First-principles data

| compound | system | functional | remark | result |
|---|---|---|---|---|
| clean AlN(10-10) | surface Al atom (bonded to 3 N, and to Cl of the adsorbate; 0.1 Å above the adsorbate-free surface's top heavy atom) beside reacted SiMe3Cl (split into C3H9Si (on Al and N) and Cl (on Al)), coverage 1.08 per nm² | r2SCAN ΔSCF on r2SCAN+rVV10 geometries | its lab check passed, but had no case like this; other products may be lower | binding energy offset of the aluminum 2p3/2 photoemission peak from the substrate's own peak 1.07 eV; initial-state contribution to the substrate-referenced aluminum 2p3/2 binding-energy shift 0.91 eV; Al 2p3/2 XPS shift due to final-state effects, measured from the substrate's own peak 0.16 eV |
| bare amorphous Al2O3 | surface Al atom (bonded to 3 O, and to F of the adsorbate; 0.6 Å below the adsorbate-free surface's top heavy atom) beside reacted HF (split into F (on Al) and H (on O)), coverage 0.90 per nm² | r2SCAN ΔSCF on r2SCAN+rVV10 geometries | its lab check passed, but had no case like this; one small patch, and a learned potential made the glass; other products may be lower | binding energy offset of the aluminum 2p3/2 photoemission peak from the substrate's own peak 0.44 eV; initial-state contribution to the substrate-referenced aluminum 2p3/2 binding-energy shift -0.09 eV; Al 2p3/2 XPS shift due to final-state effects, measured from the substrate's own peak 0.53 eV |
| bare (100)-oriented silicon surface with asymmetric dimers in a primitive (2×2) pattern | Al atom (bonded to O and 2 C, and to Si of the surface) of intact adsorbed AlMe2(OiPr), coverage 0.85 per nm² | r2SCAN ΔSCF on r2SCAN+rVV10 geometries | not checked against measurements; at best metastable, as a reacted form is lower | Al 2p3/2 core-level shift relative to Al bonded to O and 2 C in gas-phase AlMe2(OiPr) -1.62 eV; initial-state part of the Al 2p3/2 shift (relative to Al bonded to O and 2 C in gaseous AlMe2(OiPr)) 0.57 eV; final-state (screening) part of the Al 2p3/2 shift (relative to Al bonded to O and 2 C in gaseous AlMe2(OiPr)) -2.19 eV |
| clean RuAl(110) | surface Al atom (bonded to 6 Ru and 3 Al, and to O of the adsorbate; level with the adsorbate-free surface's top heavy atom) beside reacted HCOOH (split into CHO2 (on Al and Ru) and H (on Ru)), coverage 1.00 per nm² | PBEsol ΔSCF on r2SCAN+rVV10 geometries | its lab check passed, but had no case like this; other products may be lower | binding energy offset of the aluminum 2p3/2 photoemission peak from the substrate's own peak 0.69 eV |
| clean NiAl(110) | surface Al atom (bonded to 6 Ni and 2 Al, and to F of the adsorbate; 0.2 Å above the adsorbate-free surface's top heavy atom; one of 2 alike) beside intact adsorbed TaF5, coverage 1.08 per nm² | r2SCAN ΔSCF on r2SCAN+rVV10 geometries | its lab check passed, but had no case like this | binding energy offset of the aluminum 2p3/2 photoemission peak from the substrate's own peak 0.53 eV; initial-state contribution to the substrate-referenced aluminum 2p3/2 binding-energy shift 0.50 eV; Al 2p3/2 XPS shift due to final-state effects, measured from the substrate's own peak 0.03 eV |
| NiSi(010) (clean surface, Pnma indexing, b = shortest axis) | Al atom (in C2H6Al; bonded to H and 2 C, and to 2 Ni of the surface) of reacted AlMe3 (split into C2H6Al (on Ni and Si) and CH3 (on Si)), coverage 0.89 per nm² | r2SCAN ΔSCF on r2SCAN+rVV10 geometries | not checked against measurements; the thin slab distorts; the surface is metastable, as it has a lower form; other products may be lower | core-level Al 2p3/2 binding-energy shift (relative to Al bonded to 3 C in gaseous AlMe3, after adding the adsorbate-free surface's work function) -2.28 eV; initial-state part of the Al 2p3/2 shift (relative to Al bonded to 3 C in gaseous AlMe3, after adding the adsorbate-free surface's work function) 0.70 eV; final-state (screening) part of the Al 2p3/2 shift (relative to Al bonded to 3 C in gaseous AlMe3, after adding the adsorbate-free surface's work function) -2.98 eV |
| α-cristobalite SiO2(101) with 4.9 single silanols per nm² | Al atom (bonded to 2 C and Cl, and to O of the surface) of intact adsorbed AlMe2Cl, coverage 0.61 per nm² | HSE06 ΔSCF on r2SCAN+rVV10 geometries | not checked against measurements | Al 2p3/2 XPS chemical shift vs. gas-phase Al(CH3)2Cl (its Al bonded to 2 C and Cl) -1.24 eV |